Compound  System  Theory  Remark  Result
bare W(100) slab  one impact of a neutral 15 eV He atom, incident along the normal, on a line that passes 0.90 Å from W at the top and 1.31 Å from W 1.5 Å below the top, slab at 0 K  r2SCAN molecular dynamics  one trajectory, not a mean  final KE of the retained atoms (t = 106 fs) 0.28 eV; end-of-run PE gain (after 106 fs) 0.56 eV; E_diss (damping into the surrounding solid, end of the 106 fs run) 0.04 eV
free sheet of graphene  one impact of a neutral 25 eV Ar atom, incident along the normal, on a line that passes 1.10 Å from C at the top and 1.11 Å from C at the top, slab at 0 K  r2SCAN molecular dynamics  one trajectory, not a mean  final KE of the retained atoms (t = 158 fs) 11.12 eV; end-of-run PE gain (after 158 fs) 10.21 eV; E_diss (damping into the surrounding solid, end of the 158 fs run) 2.00 eV
bare Pt(111) slab  one impact of a neutral 6.8 eV Xe atom, θ_i = 45° from the normal, impact parameters b_1 = 0.44 Å and b_2 = 1.89 Å (both top-layer Pt), T_s = 0 K  r2SCAN molecular dynamics  one trajectory, not a mean  final KE of the retained atoms (t = 379 fs) 1.34 eV; end-of-run PE gain (after 379 fs) 0.88 eV; E_diss (damping into the surrounding solid, end of the 379 fs run) 1.03 eV
bare Mo(110) slab  one impact of a neutral 25 eV Ar atom, incident along the normal, on a line that passes 0.87 Å from Mo at the top and 0.84 Å from Mo 2.1 Å below the top, slab at 0 K  r2SCAN molecular dynamics  one trajectory, not a mean  final KE of the retained atoms (t = 349 fs) 3.26 eV; end-of-run PE gain (after 349 fs) 5.67 eV; E_diss (damping into the surrounding solid, end of the 349 fs run) 6.88 eV
rearranged form of amorphous SiO2 with F  one impact of a neutral 5 eV H atom, incident along the normal, on a line that passes 0.56 Å from F 1.4 Å below the top and 0.92 Å from Si 2.3 Å below the top, slab at 0 K  r2SCAN molecular dynamics  one trajectory, not a mean; a learned potential made the glass  final KE of the retained atoms (t = 108 fs) 0.56 eV; end-of-run PE gain (after 108 fs) 0.76 eV; E_diss (damping into the surrounding solid, end of the 108 fs run) 0.08 eV
HfO₂(1̄11) (monoclinic, clean surface)  one impact of a neutral 50 eV Ar atom, incident along the normal, aimed at a point 0.1 Å from the highest atom, which is O, on a line that passes 0.10 Å from O at the top and 1.82 Å from Hf 0.9 Å below the top, slab at 0 K  r2SCAN molecular dynamics  one trajectory, not a mean  final KE of the retained atoms (t = 302 fs) 16.12 eV; end-of-run PE gain (after 302 fs) 19.19 eV; E_diss (damping into the surrounding solid, end of the 302 fs run) 13.84 eV